compound  space group  case  method  remark  calculated energy gap [eV]  experiment
monoclinic Bi4SOSe2Cl4  Cm, No. 8  -  MS-PBEl  -  1.63  -
monoclinic K5H3F2  C2/m, No. 12  -  HSE  -  5.02  -
tetragonal Sr2GaO4  I4/mmm, No. 139  on the lattice of Sr2AlO4  HSE  -  0.00  -
tetragonal PbGeO4  I-4m2, No. 119  on the lattice of SnGeO4  HSE  -  2.00  -
monoclinic K2H2SSe  Pm, No. 6  -  revPBE0  -  4.97  -
tetragonal MgCd4Te5  I-4m2, No. 119  -1% biaxial strain in the (001) plane  r2SCANh  -  1.97  -
orthorhombic MgB2C2  Pnnm, No. 58  at 15 GPa  HSE  -  1.73  -
tetragonal TiGeO4  I-4m2, No. 119  -2% biaxial strain in the (001) plane  GGA-PBEsol  -  2.63  -
cubic LiTaOsSn  F-43m, No. 216  -  HSE  -  1.23  -
orthorhombic NaLi2Sb  Amm2, No. 38  -  HSE  -  0.93  -
tetragonal CoTiNi2N  P4/mmm, No. 123  -  HSE  doubtful  0.00  -
Ti2Rh4SiGe  Cmmm  -  HSE  -  0.00  -
Ag2InGaS4  I-4  -  r²SCAN  -  1.17  -
orthorhombic Ge3TiO8  Pmmm, No. 47  on the lattice of Ge3SiO8  DD-RSH-CAM  -  4.93  -
orthorhombic CsHg2GaSe4  I222, No. 23  -  r²SCAN  -  1.74  -
tetragonal Cs2MoOF5  I4mm, No. 107  -3.6% biaxial strain in the (001) plane  mBJ  -  2.55  -
TiPt2S2Se4  P3m1  at 4 GPa  HSE06+D3(BJ)  -  0.00  -
rhombohedral GeSe  R-3m, No. 166  +3.6% shear strain between [1-100] and [11-20]  HSEsol  -  0.00  unstrained GeSe (orthorhombic, Pnma): band gap 1.16 eV
tetragonal Al6P5As  P-4m2, No. 115  +1.6% uniaxial strain along [001]  RS-DDH  -  2.05  -
orthorhombic KTlAgTaSe4  I222, No. 23  -  HSE  -  2.57  -
tetragonal NiAu3  P4/mmm, No. 123  -4.5% biaxial strain in the (001) plane, other dimensions held  mBEEF  -  0.00  -
orthorhombic YAgSSe  Cmm2, No. 35  +1.5% uniaxial strain along [010]  r2SCAN+D3(BJ)-ATM  -  1.28  -
tetragonal Ru2PtGa4  I4/mmm, No. 139  -  HSE  -  0.00  -
monoclinic SrInGe  C2/m, No. 12  -  HSE03  -  0.00  -
BaRhGeSi2  I4mm  -  LDA  -  0.00  -
BaCN2  R-3m  +1% biaxial strain in the (0001) plane  LC-ωPBE  -  9.10  -
orthorhombic SrMgPt2Ga4  Amm2, No. 38  -  HSE  -  0.00  -
triclinic Cu2ZnSnS3Se  P1, No. 1  +1% uniaxial strain along [010]  HSE  -  1.18  -
ScPdAgZn  F-43m  -  HSE03+SOC  -  0.00  -
rhombohedral TeSO6  R-3, No. 148  on the lattice of TeSeO6  GW (G₀W₀@HSE06)  -  2.80  -
trigonal MgCa2F6  P-31m, No. 162  -  N12-SX  -  9.26  -
triclinic NaAg2BiBr3Cl3  P1, No. 1  -  r²SCAN  -  2.88  -